First-principles data

alpha-quartz SiO2 in P3221, vacancy of O next to a vacancy of Si, net spin 0 μB at charge 0 and 1 μB at charge -1, in a metastable form at charge -1 by HSE06 (remark: a lower electronic state was found; the carrier changes its orbital on the way; one vibration describes it poorly; from an extrapolated curve; such barriers missed their lab check, and real ones can be far lower) → electron capture barrier Eb (classical, CCD, initial charge state q = 0) 0.01 eV
IGZO in #10, N on the O site, ordered cation arrangement, at the O site with 2 Ga and 2 Zn nearest neighbours, mean distance 2.03 Å, net magnetization 2 μB in charge state +1 and 1 μB in charge state 0, metastable structure in charge state +1 by HISS (remark: one charge is never the lowest (negative U); such barriers missed their lab check, and real ones can be far lower) → electron capture barrier Eb (classical, CCD, initial charge state q = +1) 0.63 eV, activation barrier for capture of an electron at charge +1, Marcus model 1.01 eV, ΔEb for hole capture, q = 0 (classical, from potential energy curves along the configuration coordinate) 0.02 eV, nonradiative hole capture barrier in the Marcus approximation, charge state 0 before capture 0.03 eV
monoclinic HfO2 in P21/c, Rh on Hf's site, net spin 1 μB at charge 0 and 0 μB at charge -1 by r²SCAN (remark: such barriers missed their lab check, and real ones can be far lower) → electron capture barrier Eb (classical, CCD, initial charge state q = 0) 1.60 eV, activation barrier for capture of an electron at charge 0, Marcus model 2.03 eV
monoclinic zirconium dioxide, Hg on the Zr site, total magnetization (μB): 1 for q = -3, 0 for q = -4 by HSE06 (remark: one charge is never the lowest (negative U); it has rearranged away from the named sites; such barriers missed their lab check, and real ones can be far lower) → electron capture barrier Eb (classical, CCD, initial charge state q = -3) 0.00 eV, activation barrier for capture of an electron at charge -3, Marcus model 0.00 eV
diamond cubic silicon in #227, Fe-H pair (Fe_i–H_i), total spin moment of 3 μB in the +2 charge state and 2 μB in the +1 charge state, with a metastable structure in the +2 charge state by HISS (remark: a real capture probably passes through an excited state; from an extrapolated curve; such barriers missed their lab check, and real ones can be far lower) → ΔEb for hole capture, q = +1 (classical, from potential energy curves along the configuration coordinate) 0.01 eV
α-gallium nitride, vacancy-vacancy pair (v_Ga–v_N), total magnetization (μB): 0 for q = 0, 1 for q = -1 by r²SCAN (remark: a lower electronic state was found; the carrier changes its orbital on the way; from an extrapolated curve; such barriers missed their lab check, and real ones can be far lower) → electron capture barrier Eb (classical, CCD, initial charge state q = 0) 0.05 eV
β-silicon nitride, Ir interstitial, total spin moment of 1 μB in the -2 charge state and 0 μB in the -3 charge state, with a metastable structure in the -2 charge state by r²SCAN (remark: one charge is never the lowest (negative U); the carrier changes its orbital on the way; such barriers missed their lab check, and real ones can be far lower) → electron capture barrier Eb (classical, CCD, initial charge state q = -2) 0.07 eV, activation barrier for capture of an electron at charge -2, Marcus model 0.11 eV, nonradiative hole capture barrier in the Marcus approximation, charge state -3 before capture 1.02 eV
monoclinic gallium(III) oxide, N interstitial, total spin moment of 1 μB in the +2 charge state and 2 μB in the +1 charge state, with a metastable structure in the +2 charge state by HSE06 (remark: such barriers missed their lab check, and real ones can be far lower) → electron capture barrier Eb (classical, CCD, initial charge state q = +2) 0.28 eV, activation barrier for capture of an electron at charge +2, Marcus model 0.18 eV
wurtzite ZnO in P63mc, vacancy of O next to a vacancy of O, net spin 1 μB at charge +1 and 0 μB at charge 0 by DD-r2SCAN (remark: one charge is never the lowest (negative U); the pair isn't bound at some charges; from an extrapolated curve; such barriers missed their lab check, and real ones can be far lower) → electron capture barrier Eb (classical, CCD, initial charge state q = +1) 0.01 eV
c-boron nitride, O on the N site, total magnetization (μB): 0 for q = +1, 1 for q = 0 by HISS (remark: one charge is never the lowest (negative U); from an extrapolated curve; such barriers missed their lab check, and real ones can be far lower) → electron capture barrier Eb (classical, CCD, initial charge state q = +1) 0.09 eV, activation barrier for capture of an electron at charge +1, Marcus model 0.07 eV
2H-aluminum nitride, N-on-Al antisite defect, total spin moment of 2 μB in the -2 charge state and 1 μB in the -3 charge state, with a metastable structure in the -3 charge state by HISS (remark: such barriers missed their lab check, and real ones can be far lower) → electron capture barrier Eb (classical, CCD, initial charge state q = -2) 0.02 eV, activation barrier for capture of an electron at charge -2, Marcus model 0.02 eV, nonradiative hole capture barrier in the Marcus approximation, charge state -3 before capture 1.40 eV